Calculated properties

When Al11S16 (No. 115) is calculated with r2SCAN, the Bader volume averaged over Al sites is 5.0 Å3 and the Bader volume averaged over S sites is 27.5 Å3.